formula; space group; case; functional; remark; result
gas-phase EI fragmentation pathway RuBr2(CO)2 + e⁻ → [RuBr2(CO)]⁺ + CO + 2e⁻; -; -; ωB97M-V//ωB97X-D3(BJ); "not checked against measurements; a ground state's spin is unsure"; reaction threshold energy from thermochemistry at 0 K 10.54 eV
an O vacancy near the interface of amorphous Al2O3 on amorphous InGa3Zn2O8; -; 0.7 Å into the amorphous Al2O3 from interface 1, total charge +1, reaction: H in the O vacancy → the vacancy + H on a nearby anion; HISS; "one path at one site in one model; not checked against measurements"; "Ea (forward) 2.94 eV; back-reaction barrier, Eb,rev 0.33 eV; total-energy change from initial to final state 2.61 eV"
H/Si(001)-(2×1), H-covered everywhere but the reaction site; -; reaction SiH2Cl2(g) → SiH2Cl* + Cl* (dissociative adsorption) at neighbouring atoms of two dimers in one row (bare Si and bare Si), surface supercell of 2.36 nm²; transition-state theory on HSE06-D3(BJ)//r2SCAN+rVV10; r2SCAN+rVV10 missed its lab check on barriers; "decadic logarithm of the rate per available site in 1/s, from the gas phase over the barrier, at 1 Torr and 400 °C 2.8; decadic logarithm of the rate per available site in 1/s, from the gas phase over the barrier, at 1 Torr and 600 °C 2.6; decadic logarithm of the rate per available site in 1/s, from the gas phase over the barrier, at 1 Torr and 800 °C 2.5; decadic logarithm of the rate per available site in 1/s, from the gas phase over the barrier, at 1 Torr and 1000 °C 2.4; log10(k/s⁻¹) from the adsorbed state at 400 °C 9.8; log10(k/s⁻¹) from the adsorbed state at 600 °C 10.3"
a-In–Ga–Zn–O with cation ratio In:Ga:Zn = 1:3:2; -; O atom (neighbours Zn at 1.94 Å (which has 4 O), In at 2.05 Å (6 O), Zn at 2.07 Å (6 O), Zn at 2.14 Å (5 O)), quenched sample no. 2, free of defects, convolved with a 1 eV broadening function, energies calibrated on the observed peak of ZnO; r2SCAN with half a core hole; "such values missed their lab check; a learned potential made the glass"; "oxygen K-edge XAS onset (0.25 Mb cross-section threshold) 531.78 eV; absorption-weighted mean photon energy ⟨E⟩ at the O K edge from 528 to 548 eV 538.74 eV; O K-edge NEXAFS peak position (1st of 3) 535.2 eV; O K-edge XAS peak position (peak 2 of 3) 539.6 eV; O K-edge XANES peak position (peak 3 of 3) 545.7 eV"
MoO2Cl2 on unpassivated, bare Co(0001); -; molecular adsorbate, areal density 1.19 nm⁻²; r2SCAN+rVV10; "partly dissociated, with a bond stretched by over 18%; at best metastable, as a reacted form is lower in r2SCAN+rVV10"; "minimum Cl-Co distance between adsorbate Cl and surface Co 2.36 angstrom; minimum Mo-Co distance between adsorbate Mo and surface Co 2.36 angstrom; minimum O-Co distance between adsorbate O and surface Co 1.97 angstrom; maximum adsorption-induced Mo–Cl bond length change 0.411 angstrom; maximum adsorption-induced Mo–O bond length change 0.235 angstrom"
initially bare Cu(110), after adsorbing 2.8 F per nm²; -; reaction 1/2 F2(g) → F(surface), 0.72 nm² cell; RPBE//r2SCAN+rVV10; r2SCAN+rVV10 missed its lab check; "cumulative average reaction energy up to this coverage, starting from zero -2.87 eV; mean reaction energy between 1.4 nm⁻² and this coverage -2.87 eV"
gas-phase reaction VEtCl3 → VCl3 + Et; -; -; ωB97M-V//PBE0-D3(BJ); unsure, as CCSD(T) disagrees; "bond dissociation enthalpy, ΔH_298 154.9 kJ/mol; reaction Gibbs energy, ΔrG, at T = 298 K and p = 1 bar 101 kJ/mol; reaction Gibbs energy, ΔrG, at T = 500 K and p = 1 bar 64 kJ/mol; reaction Gibbs energy, ΔrG, at T = 700 K and p = 1 bar 28 kJ/mol"
surface reaction cyclo[CCHCHCHCH](ads) → cyclo[CCCHCHCH](ads) + H(ads) on Rh(211); -; -; harmonic transition-state theory on rev-vdW-DF2; this method missed its lab check on barriers; "200 °C forward rate constant, log10(k/s⁻¹) 5.5; 300 °C forward rate constant, log10(k/s⁻¹) 6.8; 400 °C forward rate constant, log10(k/s⁻¹) 7.7; base-10 logarithm of the per-site reverse rate constant in s⁻¹ at 300 °C and unit coverages 7.8"
a-InGaZnO4 model prepared by cooling at 270 K/ps; -; "O atom (bonded to 2 In and 1 Zn; to 1 In, 1 Ga and 1 Zn without the defect; 2.19 Å from the defect) at an O vacancy (charge +2; the missing O was bonded to 2 In and 1 Zn; nearest metals Zn at 2.0 Å, In at 2.0 Å, In at 2.6 Å, Ga at 3.1 Å and Ga at 3.2 Å)"; HSE06 on r2SCAN geometries; "such values missed their lab check; a learned potential made the glass"; ¹⁷O quadrupolar coupling constant C_Q 5.97 MHz
single Mn atom on freestanding graphene with a divacancy whose 4 edge carbons each bind a single H; -; -; HSE06+rVV10 on r2SCAN+rVV10 geometries; "not checked against measurements; assumes that the spin changes freely"; through-sheet diffusion barrier from the deepest site 1.05 eV
WC; P-6m2; O trapped at a vacancy of W, O next to 5 W and 1 C, host C displaced off the lattice sites, including the vacancy's formation, O taken from O2 gas, removed W referred to the pure element; PBEsol on rescaled r2SCAN geometries; not checked against measurements; "E_sol (no ZPE) 4.36 eV; solution energy including r2SCAN zero-point energy 4.40 eV"
reaction intermediate for Ta–O bond cleavage by F⁻ in TaO(OH)2-OTaO(OH)2 (Ta2O5 cluster model) in aqueous solution; -; "3 further explicit waters, etchant at 1 mol/L, a path on which the metal first binds the new group; at this point: with the bond whole and a new group other than water on the metal"; B3LYP-D4/C-PCM; -; "Ta–O distance to the leaving group 1.909 angstrom; Ta–F distance to the incoming group 1.986 angstrom; ∠(new ligand–central atom–leaving group) 163 degrees"
amorphous In-Ga-Zn oxide (In:Ga:Zn = 2:1:2); -; "O atom (neighbours Ga at 1.89 Å (which has 3 O), Zn at 2.04 Å (4 O), In at 2.13 Å (4 O), In at 2.46 Å (6 O); 2.41 Å from the defect) at an O vacancy (charge +1; the missing O was bonded to 1 In, 1 Ga and 1 Zn; nearest metals Ga at 1.8 Å, Zn at 1.9 Å, In at 2.4 Å, Zn at 3.3 Å and Zn at 3.4 Å)"; LAK on r2SCAN geometries; "not checked against measurements; a learned potential made the glass; this form is never the stable one in HSE06"; "¹⁷O isotropic hfcc -38.6 MHz; ¹⁷O hyperfine principal value (smallest in magnitude) -26.8 MHz; ¹⁷O hyperfine principal value (intermediate in magnitude) -27.2 MHz; ¹⁷O hyperfine tensor eigenvalue of greatest magnitude -61.9 MHz"
the reaction Sc(Me-amd)3(g) → Sc(s) + 3 C2H4(g) + 6 HCN(g) + 9/2 H2(g); -; Me-amd: N,N'-dimethylacetamidinate; optB88-vdW//rev-vdW-DF2; this method missed its lab check, putting depositions too far uphill; "ΔE_rxn (electronic) 16.03 eV; Gibbs free energy of reaction at 200 °C and 1 bar partial pressure of each gas 5.79 eV; Gibbs free energy of reaction at 300 °C and 1 bar partial pressure of each gas 4.00 eV; Gibbs free energy of reaction at 400 °C and 1 bar partial pressure of each gas 2.21 eV"
gaseous SiH(NMe2)⁺; -; doublet, cation of: (dimethylamido)hydridosilicon; ωB97X-D3(BJ); -; "distance from central Si to ligand H 1.491 angstrom; Si–N distance 1.638 angstrom; bond angle ∠(H–Si–N) 117 degrees"
a-In–Ga–Zn–O with cation ratio In:Ga:Zn = 1:1:2; -; "Zn atom (bonded to 4 O; 2.26 Å from the defect) at interstitial H (charge -1; as a hydroxyl; nearest metals Zn at 2.3 Å, Zn at 2.4 Å, In at 2.5 Å, Ga at 2.6 Å and Ga at 2.8 Å)"; DFT (r2SCAN); "such values missed their lab check; a learned potential made the glass; it may ionize in a larger cell; metals trap two of the electrons, and in HSE06 such forms are almost never as stable as charge +1"; "⁶⁷Zn quadrupolar coupling constant C_Q -13.8 MHz; asymmetry parameter η of the electric field gradient tensor 0.52"
the gas-phase reaction ZrCp2Cl2 + NH3 → ZrCp2Cl(NH2) + HCl; -; -; ωB97M(2)//PBE0-D3(BJ); not checked against measurements; reaction enthalpy change, ΔH_rxn (298 K) 98.0 kJ/mol
single gas-phase pair of neutral Cr and La atoms; -; lowest electronic state found, positive when La carries the partial positive charge; scalar-relativistic r2SCAN; -; "dipole moment with the atoms 0.3 Å apart 2.09 D; dipole moment with the atoms 0.35 Å apart 1.60 D; dipole moment with the atoms 0.4 Å apart -2.16 D; dipole moment with the atoms 0.45 Å apart 0.44 D; dipole moment with the atoms 0.5 Å apart -0.24 D; dipole moment with the atoms 0.6 Å apart 1.37 D"
gaseous TaF(OH); -; name: fluoro(hydroxo)tantalum; ωB97M-V without VV10//ωB97X-D3(BJ); "not checked against measurements; a ground state's spin is unsure"; isotropic static electronic polarizability 8.53 Å3
gas-phase reaction SiH3(OEt) → SiH2 + EtOH; -; -; PBE0-D3(BJ); not checked against measurements; "reaction enthalpy change, ΔH_rxn (298 K) 317.7 kJ/mol; reaction entropy at 298 K and 1 bar 153 J/(mol K)"
reaction Ni(dmap)* → Ni(CH3N(CH2)CH2CH(CH3)O)* + H* on Ni-terminated δ-Ni2Si(100) (axes b < a < c); -; dmap: 1-dimethylamino-2-propoxide; RPBE//rev-vdW-DF2; this method puts whole depositions too far uphill; reaction energy at infinite separation of the adsorbed species 0.79 eV
Ti2AlC; P6_3/mmc, #194; point defect Si_i; DFT (r2SCAN); not checked against measurements; solution energy of Si relative to bulk Si 0.15 eV
a-In–Ga–Zn–O with cation ratio In:Ga:Zn = 3:2:1; -; "In atom (bonded to 6 O; 3.80 Å from the defect) at interstitial H (charge +1; as a hydroxyl; nearest metals Ga at 2.4 Å, In at 2.6 Å, Zn at 2.6 Å, Ga at 2.8 Å and In at 3.1 Å)"; LAK on r2SCAN geometries; "such values missed their lab check, which had only other elements; a learned potential made the glass"; ¹¹⁵In nuclear quadrupole coupling constant (C_Q) -256 MHz
AlEt3 adsorbed on Ge(100)-(2×1), with one H on each dimer atom; -; molecular adsorbate, areal density 0.78 nm⁻²; HSE06-D3//r2SCAN+rVV10; "not checked against measurements; counts from the monomer, though the vapour can be largely dimers"; energy of adsorption, negative when adsorption is favorable -0.90 eV